When a Ti_{Ta} center in KLa₂TaO₆ (#146) (sublattice concentration 1/4) is calculated with DD-r²SCANH, the calculated widest gap near the Fermi level is 3.713 eV, the calculated gap between filled and empty levels is 1.897 eV, the net spin moment of the cell is 1 μB and the largest spin moment on one atom is 0.312 μB.
When a neutral Fe vacancy in Sr2RuFeO6 (C2/m) (40-atom cell) is calculated with HSE06, the calculated widest gap near the Fermi level is 0.636 eV, the calculated gap between filled and empty levels is 0.636 eV, the net spin moment of the cell is 24 μB and the largest spin moment on one atom is 4.129 μB.